At the r2SCAN+U+rVV10 level, rhombohedral Ru2Cr2O11 (R32, rhombohedral) shows a calculated ΔE (lowest direct gap − fundamental gap, free-standing 1L) of 0.10 eV, an IP of the freestanding monolayer of 8.36 eV, a vacuum level difference across the freestanding monolayer of 0.00 eV, a calculated band gap shift of the free-standing single layer relative to the bulk of 0.03 eV and a total magnetic moment per area of an isolated single layer of 0 μB per nm².
According to r2SCAN+rVV10, AgNi2N4F5 (I4/mmm) has a calculated ΔE (lowest direct gap − fundamental gap, free-standing 1L) of 0.00 eV, an IP of the freestanding monolayer of 5.41 eV, a vacuum level difference across the freestanding monolayer of 0.00 eV, a calculated band gap shift of the free-standing single layer relative to the bulk of 0.43 eV and a total magnetic moment per area of an isolated single layer of 0 μB per nm².
At the r2SCAN+rVV10 level, Th2HfZr3Se6S6 (P1) shows a calculated ΔE (lowest direct gap − fundamental gap, free-standing 1L) of 0.09 eV, an IP of the freestanding monolayer of 6.38 eV, a vacuum level difference across the freestanding monolayer of 0.04 eV, a calculated band gap shift of the free-standing single layer relative to the bulk of 0.21 eV and a total magnetic moment per area of an isolated single layer of 0 μB per nm².
At the r2SCAN+rVV10 level, monoclinic Sb2SiS6 (C2/c, monoclinic) shows a calculated ΔE (lowest direct gap − fundamental gap, free-standing 1L) of 0.34 eV, an IP of the freestanding monolayer of 6.16 eV, a vacuum level difference across the freestanding monolayer of 0.00 eV, a calculated band gap shift of the free-standing single layer relative to the bulk of 0.59 eV and a total magnetic moment per area of an isolated single layer of 0 μB per nm².
According to optB86b-vdW, GeSe (Pmn21) has a calculated ΔE (lowest direct gap − fundamental gap, free-standing 1L) of 0.16 eV, an IP of the freestanding monolayer of 5.39 eV, a vacuum level difference across the freestanding monolayer of 0.00 eV, a calculated band gap shift of the free-standing single layer relative to the bulk of 1.37 eV and a total magnetic moment per area of an isolated single layer of 0 μB per nm².